First-principles data

| compound | symmetry | system | method | result |
|---|---|---|---|---|
| Rb2LiVS4 | Fddd | - | r2SCAN+rVV10 shifted to the HSE06 gap | RI (long-wavelength limit) 2.12; ε_inf 4.49; real part of the complex refractive index at 589 nm 2.30; Δn (long-wavelength limit) 0.071; optical birefringence at 589 nm 0.137; energy at which direct absorption first reaches 1 per micrometre 2.74 eV |
| CaScGa3 | Cmcm | - | r2SCAN meta-GGA | hyperbolic window width 0.00 eV; average imaginary part of the interband relative permittivity (800–2500 nm) 24 |
| hexagonal GeIr | P6_3/mmc | - | r2SCAN meta-GGA | absorption cross section per unit volume of a small sphere in water from 400 to 700 nm 20 μm²/μm³; absorption cross section per unit volume of a small sphere in water from 700 to 1350 nm 5.6 μm²/μm³ |
| tetragonal BaBi4Br2O6 | I4/mmm | - | r2SCAN+rVV10 | R(450 nm) 21 %; R(550 nm) 21 %; R(633 nm) 20 %; R(650 nm) 20 % |
| hexagonal AsIrMg | P-62m | - | r2SCAN meta-GGA | absorption cross section per unit volume of a small sphere in water from 400 to 700 nm 17 μm²/μm³; absorption cross section per unit volume of a small sphere in water from 700 to 1350 nm 4.2 μm²/μm³ |
| Eu2BiS4 | Pnma | - | r2SCAN meta-GGA | normalized volume derivative of the magnetic moment, (V/M)(dM/dV) 0.05; K 62.5 GPa |
| monoclinic Ir3Nb4Pt | P2/m | - | r2SCAN meta-GGA | elastic modulus c46 44.7 GPa |
| triclinic Ag6Al2Mg3 | P-1 | - | r2SCAN meta-GGA | ⟨q_Bader⟩(Mg) 1.54 e; ⟨q_Bader⟩(Ag) -0.94 e; ⟨q_Bader⟩(Al) 0.51 e |
| cubic CoIrTiZn | F-43m | - | r2SCAN meta-GGA | Co-site μ_spin magnitude (incl. SOC) 1.16 Bohr magnetons |
| monoclinic Au3Pd4Sc2 | C2/m | - | r2SCAN meta-GGA | real part of the relative permittivity at 633 nm 6.5; imaginary dielectric function ε_2(633 nm) 19 |
| monoclinic AgMg11Sr | C2/m | - | r2SCAN meta-GGA | formation energy per atom -0.07 eV atom⁻¹ |
| orthorhombic Ga3NiZr4 | Pmm2 | - | r2SCAN meta-GGA | unscreened intraband plasma energy 2.92 eV; unscreened plasma energy (minimum over polarisation directions) 2.05 eV; position of the lowest plasmon resonance 15.80 eV; absorptance averaged over the solar spectrum in the opaque limit 45 %; luminous transmittance of a 10 nm thick film 33 %; hyperbolic window width 0.00 eV |
| tetragonal GaGeLaZn2 | P4/nmm | - | r2SCAN meta-GGA | absorption cross section per unit volume of a small sphere in water from 400 to 700 nm 11 μm²/μm³; absorption cross section per unit volume of a small sphere in water from 700 to 1350 nm 4.4 μm²/μm³ |
| trigonal GeLiSbTe3 | P3m1 | 121Sb Mössbauer parameters | r2SCAN+rVV10 | Sb Mössbauer isomer shift with respect to InSb -6.64 mm/s; quadrupolar coupling constant at the Sb nucleus -1.22 mm/s; V_zz(Sb) 2.78 ×10²¹ V/m²; asymmetry parameter η of the Sb EFG tensor 0.00 |
| monoclinic C6H13HgNO2Se | P2_1 | - | r2SCAN+rVV10 | ⟨q_Bader⟩(N) -1.16 e; ⟨q_Bader⟩(H) 0.11 e; ⟨q_Bader⟩(Hg) 0.69 e; ⟨q_Bader⟩(C) 0.24 e; ⟨q_Bader⟩(O) -1.27 e; ⟨q_Bader⟩(Se) 0.14 e |
| Y2Zn6In | P-3m1 | - | r2SCAN meta-GGA | real part of the relative permittivity at 633 nm -6.5; imaginary dielectric function ε_2(633 nm) 17 |
| monoclinic Cs2F4O2Ru | C2/m | - | r2SCAN shifted to the HSE06 gap | refractive index at 589 nm at 39° to the c axis 1.63; refractive index for 589 nm light polarised parallel to the b-axis 1.65; refractive index at 589 nm in a direction 40° from the a axis 2.23 |
| orthorhombic CuGd2RbS3Se | Cmcm | - | r2SCAN meta-GGA | mean Bader basin volume V_Bader of Rb 25.6 Å^3; mean Bader basin volume V_Bader of Gd 17.1 Å^3; mean Bader basin volume V_Bader of Cu 14.0 Å^3; mean Bader basin volume V_Bader of Se 31.6 Å^3; mean Bader basin volume V_Bader of S 30.7 Å^3 |
| Ag2GaTe3 | Cc | - | r2SCAN+rVV10 | ⟨q_Bader⟩(Ag) 0.13 e; ⟨q_Bader⟩(Ga) 0.68 e; ⟨q_Bader⟩(Te) -0.31 e |
| orthorhombic Au2CaSe4Sn | I222 | - | r2SCAN+rVV10 shifted to the HSE06 gap | computed excess of the optical onset over the energy gap 0.79 eV; energy at which direct absorption first reaches 10 per micrometre 2.79 eV; 589 nm absorption coefficient due to k-conserving transitions 0.11 per μm; ideal solar conversion efficiency of a 0.5 micron thick PV cell without phonon-assisted absorption 9.7 % |
| monoclinic AsFNi | P2_1 | - | r2SCAN meta-GGA | V/N 14.3 Å³/atom |
| Li4AmSb2 | R-3m | - | r2SCAN meta-GGA | bare plasma frequency ω_pl 1.26 eV; v_F,rms 3.44 ×10⁵ m/s; resistivity–mean free path product (ρλ) 111 ×10⁻¹⁶ Ω m²; minimum plasma frequency 1.09 eV; maximum plasma frequency 1.33 eV; ρ × λ (best axis) 95.6 ×10⁻¹⁶ Ω m² |
| orthorhombic Al3IrSr | Imma | - | r2SCAN meta-GGA | ⟨q_Bader⟩(Sr) 1.34 e; ⟨q_Bader⟩(Ir) -5.38 e; ⟨q_Bader⟩(Al) 1.34 e |
| orthorhombic AuBa2In4Pd | Amm2 | - | r2SCAN meta-GGA | DOS at the Fermi level (SOC included) 0.51 per eV per atom |